First-principles data

Q: What does DFT-r2SCAN give for Cd$_3$Zn$_2$S$_2$Te$_3$ (No. 44)?
A: The hole effective mass (harmonic mean over directions) is 0.290 m_e.

Q: What does DFT (LDA) give for gold trichloride (AuCl$_3$) (No. 14) (+1% isotropic strain within the (001) plane) (remark: doubtful)?
A: The hole effective mass (harmonic mean over directions) is 2.991 m_e.

Task: estimate the DFT-r2SCAN result for FeSbSe (No. 14) (+1.2% isotropic strain within the (001) plane).
Answer: hole effective mass (harmonic mean over directions) 0.980 m_e, total energy per atom referenced to zero strain 4.452 meV per atom and mean in-plane normal stress in the tension-positive convention 3.307 GPa

Task: estimate the DFT-r2SCAN result for ScB$_4$N$_5$ (No. 44) (remark: doubtful).
Answer: hole effective mass (harmonic mean over directions) 1.039 m_e

Q: What does TASK give for strontium metasilicate (SrSiO$_3$) (No. 221) (-1% isotropic strain within the (001) plane) (remark: doubtful)?
A: The hole effective mass (harmonic mean over directions) is 1.007 m_e.

Task: estimate the mBJ result for CsSrBi intermetallic (No. 129) (at 1 GPa) (remark: doubtful).
Answer: hole effective mass (harmonic mean over directions) 1.273 m_e

Task: estimate the rVV10 result for CH$_8$N$_4$O$_4$S (No. 2) (remark: doubtful: the cell isn't fully relaxed).
Answer: hole effective mass (harmonic mean over directions) 6.055 m_e

Q: What does HISS give for carbon disulphide (CS$_2$) (No. 136) (at 4 GPa) (remark: doubtful)?
A: The hole effective mass (harmonic mean over directions) is 0.632 m_e.

Q: What does DFT-PBEsol give for the rubidium potassium zirconium chloride RbKZrCl$_6$ (No. 82) (remark: doubtful)?
A: The hole effective mass (harmonic mean over directions) is 2.208 m_e.

Task: estimate the DFT-PBEsol result for BaSrGeS$_4$ (No. 11) (-2.4% uniaxial deformation along [100], cell otherwise fixed).
Answer: hole effective mass (harmonic mean over directions) 0.559 m_e, total energy per atom referenced to zero strain 3.521 meV per atom and uniaxial tensile stress (negative in compression) -1.615 GPa

Task: estimate the r²SCAN+rVV10 result for the barium aluminum zirconium oxide BaAl$_2$ZrO$_6$ (No. 14) (at 2.5 GPa).
Answer: hole effective mass (harmonic mean over directions) 1.490 m_e

Q: What does TM give for LiPO$_2$ (No. 11)?
A: The hole effective mass (harmonic mean over directions) is 1.499 m_e.

Task: estimate the rev-vdW-DF2 result for P$_3$AsS$_6$ (No. 11).
Answer: hole effective mass (harmonic mean over directions) 0.465 m_e

Task: estimate the DFT-r2SCAN result for the strontium tin telluride SrSn$_5$Te$_6$ (No. 12).
Answer: hole effective mass (harmonic mean over directions) 0.101 m_e

Q: What does PBEsol+D3(BJ) give for the cesium aluminum telluride CsAlTe$_2$ (No. 15)?
A: The hole effective mass (harmonic mean over directions) is 0.964 m_e.

Q: What does DFT-HSE06 give for NaAlSiO$_4$ (No. 82) (remark: doubtful)?
A: The hole effective mass (harmonic mean over directions) is 8.892 m_e.

Task: estimate the r²SCAN+D3(BJ)-ATM+SOC result for CH$_4$N$_2$O (No. 62).
Answer: hole effective mass (harmonic mean over directions) 3.100 m_e

Q: What does vdW-DF-C09 give for AgAlGeS$_4$ (No. 82) (uniaxially strained by -1% along [001])?
A: The hole effective mass (harmonic mean over directions) is 1.161 m_e.

Q: What does DFT-HSE06 give for InVO4 (Cmcm) (+3% biaxial strain in the (001) plane) (remark: doubtful)?
A: The hole effective mass (harmonic mean over directions) is 1.945 m_e.

Q: What does optB88-vdW give for Li$_2$Al$_2$SeS$_3$ (No. 1) (P1 chemical order, 58% hetero-pairs)?
A: The hole effective mass (harmonic mean over directions) is 0.951 m_e.

Q: What does SOGGA give for the barium magnesium bismuth fluoride BaMgBiF (No. 129)?
A: The hole effective mass (harmonic mean over directions) is 0.320 m_e.

Q: What does DFT-PBEsol give for CeCs2I6 (Fm-3m) (remark: doubtful)?
A: The hole effective mass (harmonic mean over directions) is 0.875 m_e.

Q: What does r²SCAN+D3(BJ) give for AgH4C2N3Se2 (P21/c)?
A: The hole effective mass (harmonic mean over directions) is 1.070 m_e, the arithmetic mean of the Voigt and Reuss shear moduli is 7.30 GPa, the isotropic Young's modulus in the Voigt–Reuss–Hill (VRH) scheme is 19.24 GPa and the Poisson's ratio (Hill) is 0.318.

Q: What does rVV10 give for C6H3I3 (P212121) (at 4.5 GPa)?
A: The hole effective mass (harmonic mean over directions) is 1.050 m_e.

Task: estimate the r²SCAN+D3(BJ) result for C16H12Te2 (P21/c).
Answer: hole effective mass (harmonic mean over directions) 2.803 m_e

Task: estimate the r²SCAN+rVV10 result for the lanthanum lutetium vanadium oxide LaLuV$_2$O$_8$ (No. 119) (-2.4% isotropic strain within the (100) plane) (remark: doubtful).
Answer: hole effective mass (harmonic mean over directions) 1.466 m_e

Q: What does DFT-PBEsol give for corundum-type indium sulphide (uniaxially strained by +1.5% along [0001])?
A: The hole effective mass (harmonic mean over directions) is 0.654 m_e, the total energy per atom referenced to zero strain is 1.219 meV per atom and the uniaxial tensile stress (negative in compression) is 1.246 GPa.

Task: estimate the r²SCAN+D3(BJ) result for V$_2$Se$_3$SH$_2$ (No. 160).
Answer: hole effective mass (harmonic mean over directions) 1.960 m_e and total-energy difference E − E(ordered Pm) -1.580 meV per atom

Q: What does DFT-r2SCAN give for the zinc nickel oxide Zn$_2$NiO$_3$ (No. 164) (remark: doubtful)?
A: The hole effective mass (harmonic mean over directions) is 0.961 m_e.

Q: What does LAK give for carbon dioxide (CO$_2$) (No. 136) (remark: doubtful)?
A: The hole effective mass (harmonic mean over directions) is 2.948 m_e.

Q: What does DFT-PBEsol give for Pb$_3$Zn$_3$Se$_5$Te (No. 156)?
A: The hole effective mass (harmonic mean over directions) is 0.327 m_e.

Task: estimate the DFT-PBEsol result for the magnesium lead tin selenide Mg$_2$PbSnSe$_4$ (No. 10).
Answer: hole effective mass (harmonic mean over directions) 0.224 m_e